compound & method & lowest optical-branch frequency at the BZ center (negative for an imaginary mode) [1/cm] \\
\hline
monoclinic TaBiBa$_{2}$O$_{6}$ & PBEsol & 63.39 \\